Simulation summary

r2SCAN+rVV10 run on AlAs2InMgTe (P6_3mc) finished: ΔHf = -0.6 eV atom⁻¹
HSE06 hybrid DFT run on Ag6Be3MoSiSnTe12 (Cm) finished: theoretical energy band gap = 0.2 eV
r2SCAN meta-GGA run on B4Co4Hf (I4_1/acd) finished: ΔHf = -0.4 eV atom⁻¹
r2SCAN meta-GGA run on WB2 (Pmmn) finished: volumetric mass density = 11.94 g/cc, decomposition energy ΔEd (compound minus competing phases) = 13 meV/atom, cohesive energy of the solid = 7.14 eV atom⁻¹, electronic density of states at the Fermi level N(EF) = 0.14 per eV per atom [experiment: WB2 (hexagonal): density 12.75 g/cm³]
r2SCAN meta-GGA run on Ca2Fe2N3 (C2/m) finished: bulk modulus B = 114 GPa
r2SCAN meta-GGA run on Sc2Si2S7 (P21/c) finished: bulk modulus B = 63 GPa
r2SCAN meta-GGA run on (10-14) As4Au2La3Tb surface (R-3m) finished: surface energy per unit area = 0.9 J/m^2
r2SCAN meta-GGA run on TlSr16Hf7O32 (P2/m) finished: ΔHf = -3.2 eV atom⁻¹
r2SCAN meta-GGA run on (100) GdFeO3-type O3TiY surface (remark: on (100), with the saddle 0.50 eV below the gas) finished: energy barrier for dissociating gaseous NH3 on the surface (r²SCAN) = 0.00 eV
r2SCAN meta-GGA run on Ta22TlGa5SnC16 (R3m) finished: cell volume per atom = 13 Å³ per atom
r2SCAN+rVV10 run on O4SbSc (P2/c) finished: theoretical energy band gap = 3.7 eV
r2SCAN meta-GGA run on Mg6Pt5Zn (P2/m) finished: cell volume per atom = 16 Å³ per atom
r2SCAN meta-GGA run on C4HfZr3 (Cmmm) (remark: 100% if the elements aren't told apart) finished: fractional area of the dominant set of symmetry-equivalent faces on the Wulff polyhedron = 67 %
HSE06 hybrid DFT run on Au2Se4SnSr (C222_1) finished: theoretical direct band gap = 1.38 eV, theoretical band gap including spin-orbit coupling = 1.23 eV
r2SCAN meta-GGA run on IrRu (P-6m2) finished: ΔHf = 0.0 eV atom⁻¹
r2SCAN+rVV10 run on (001) O5Se2Zn surface (Pbcn) finished: E_vac − E_VBM = 6.3 eV